Simulation summary

G0W0 from r2SCAN, before the exciton gives Mg2AlGe2P5 [C2221] a computed E_g (G0W0, no excitonic correction) of 2.36 eV.
G0W0 from r2SCAN, before the exciton gives K2CdH4 [Pnma] a computed E_g (G0W0, no excitonic correction) of 6.35 eV.
G0W0 from r2SCAN, before the exciton gives RbPb2I5 [I4/mcm] a computed E_g (G0W0, no excitonic correction) of 3.31 eV.
G0W0 from r2SCAN, before the exciton gives MgSb2O6 [P42/mnm] a computed E_g (G0W0, no excitonic correction) of 3.99 eV.
G0W0 from r2SCAN, before the exciton predicts that TaVO5 [Pnma] has a computed E_g (G0W0, no excitonic correction) of 4.01 eV.